{"compound": "BaIn2", "space_group": "Imma", "system": "biaxial ε_∥ = -1.5%, (001) plane", "method": "MACE-MPA-0 (machine-learned potential)", "volume [Å³ per atom]": 32.6}
{"compound": "LiYAuGa", "space_group": "F-43m", "method": "M06-SX", "theoretical smallest direct gap [eV]": 1.395}
{"compound": "SrMgZn2Ge2", "space_group": "P-3m1", "method": "DFT (LDA)", "density of states within about 0.2 eV of the Fermi level [states/eV per atom]": 0.182}
{"compound": "ordered ZrSe1.5Te0.5", "space_group": "P3m1", "method": "rVV10", "remark": "without LO-TO splitting", "highest zone-center phonon frequency [cm⁻¹]": 239}
{"compound": "Ba2AgCuAs2", "space_group": "P-6m2", "method": "SevenNet-0 (machine-learned potential)", "volume [Å³ per atom]": 27.3}
{"compound": "CdZn2STe2", "space_group": "I-4m2", "method": "vdW-DF3-opt2", "volume [Å³ per atom]": 27.3}
{"compound": "Ta3NbV6Al2", "space_group": "R3m", "method": "DFT-r2SCAN", "theoretical band gap [eV]": 0.00}
{"compound": "La4P3Se", "space_group": "I4/mmm", "method": "optB86b-vdW", "density of states within about 0.2 eV of the Fermi level [states/eV per atom]": 0.265}
{"compound": "Nb6AlIn2C3", "space_group": "Cm", "method": "DFT-PBEsol", "formation energy [eV per atom]": -0.53}
{"compound": "Cu7Ga", "space_group": "Fm-3m", "system": "with the lattice vectors of Cu7Si", "method": "DFT-PBEsol", "remark": "doubtful: the k-mesh, or the interpolation on it, may be too coarse", "density of states within about 0.2 eV of the Fermi level [states/eV per atom]": 0.252}
{"compound": "ordered NbS0.75Se1.25", "space_group": "P3m1", "system": "uniaxially strained by +1.2% along [1-100]", "method": "HISS", "density of states within about 0.4 eV of the Fermi level [states/eV per atom]": 0.606}
{"compound": "BeZn4S5", "space_group": "R3m", "method": "PET-OMAD-S (machine-learned potential)", "shear modulus (Hill average) [GPa]": 36.42, "Young's modulus (Hill average) [GPa]": 94.65, "elastic constant C11 [GPa]": 132.9, "elastic constant C12 [GPa]": 53.97, "elastic constant C13 [GPa]": 45.49, "elastic constant C33 [GPa]": 153.0}
{"compound": "Cu2ZnGeSe2STe", "space_group": "P1", "method": "PET-MAD-S 1.6 (machine-learned potential)", "volume [Å³ per atom]": 22.2}
{"compound": "ScInZn2Rh2O8", "space_group": "C2/m", "method": "DFT-PBEsol", "formation energy [eV per atom]": -1.62}
{"compound": "AuSbS2", "space_group": "Pnma", "method": "BEEF-vdW", "formation energy [eV per atom]": -0.10}
{"compound": "Cd2GeSiAs4", "space_group": "I-4", "method": "DFT (LDA)", "shear modulus (Hill average) [GPa]": 33.30, "Young's modulus (Hill average) [GPa]": 85.84, "elastic constant C11 [GPa]": 101.4, "elastic constant C12 [GPa]": 52.30, "elastic constant C13 [GPa]": 53.69}
{"compound": "LuAg2GaS4", "space_group": "I-4", "method": "DFT-r2SCAN", "mean electron effective mass [electron masses]": 0.29}
{"compound": "Hg3SeTe2", "space_group": "I-4m2", "system": "uniaxially strained by -2.25% along [100]", "method": "BLYP", "volume [Å³ per atom]": 37.6}
{"compound": "V2PdCu", "space_group": "P4/mmm", "system": "with the lattice vectors of V2NiCu", "method": "vdW-DF-cx", "density of states within about 0.2 eV of the Fermi level [states/eV per atom]": 0.937, "mean Fermi velocity [10⁵ m/s]": 3.675}
{"compound": "wurtzite BeS", "space_group": "P63mc", "system": "at 16 GPa", "method": "mBEEF", "volume [Å³ per atom]": 12.6}
{"compound": "RuPt2AgAl2", "space_group": "P-4m2", "method": "DFT-PBEsol", "volume [Å³ per atom]": 17.3}
{"compound": "V3CrSe8", "space_group": "P-3m1", "method": "DFT-r2SCAN", "net magnetic moment [μB per atom]": 0.46}
{"compound": "Ta5V", "space_group": "Cmmm", "method": "MS-PBEl", "density of states within about 0.2 eV of the Fermi level [states/eV per atom]": 1.448}
{"compound": "Ta2W2CN3", "space_group": "Pmm2", "method": "HSE12s", "density of states within about 0.2 eV of the Fermi level [states/eV per atom]": 0.286}